1. SiGe (space group P$\bar{3}$m1): GFN1-xTB (tight binding) total energy per atom referenced to the zinc-blende (B3) structure -4.67 meV/atom
2. wurtzite GaSb (space group P63mc): HSE06 (remark: doubtful: it includes the strain energy of another functional's geometry) total energy per atom referenced to the zinc-blende (B3) structure 11.04 meV/atom
3. indium phosphide (space group P4$_{2}$/mnm): TPSS total energy per atom referenced to the zinc-blende (B3) structure 57.28 meV/atom
4. BP (space group P-6m2): RPA@r2SCAN total energy per atom referenced to the zinc-blende (B3) structure 1472 meV/atom
5. GaAs (space group P63/mmc): revTPSS (remark: doubtful: it includes the strain energy of another functional's geometry) total energy per atom referenced to the zinc-blende (B3) structure 273.4 meV/atom
6. wurtzite aluminum phosphide: AM05 (remark: doubtful: it includes the strain energy of another functional's geometry) total energy per atom referenced to the zinc-blende (B3) structure 2.23 meV/atom
7. B8 aluminum arsenide: GFN1-xTB (tight binding) (remark: doubtful: it relaxed to a cell whose proportions differ from the given one's by over 8%) total energy per atom referenced to the zinc-blende (B3) structure -41.02 meV/atom
8. wurtzite BAs (space group P63mc): GFN1-xTB (tight binding) total energy per atom referenced to the zinc-blende (B3) structure 16.87 meV/atom
9. B1 magnesium selenide: SCAN total energy per atom referenced to the zinc-blende (B3) structure 12.43 meV/atom
10. aluminum antimonide (space group P4$_{2}$/mnm): RPA@r2SCAN total energy per atom referenced to the zinc-blende (B3) structure 87.18 meV/atom
11. NiAs-type beryllium telluride (space group P6$_{3}$/mmc): HSE06 (remark: doubtful: it includes the strain energy of another functional's geometry) total energy per atom referenced to the zinc-blende (B3) structure 549.6 meV/atom
12. wurtzite beryllium selenide (space group P6$_{3}$mc): PBEsol+D3(BJ) (remark: doubtful: it includes the strain energy of another functional's geometry) total energy per atom referenced to the zinc-blende (B3) structure 2.76 meV/atom
13. rock-salt zinc oxide: SCAN total energy per atom referenced to the zinc-blende (B3) structure 114.7 meV/atom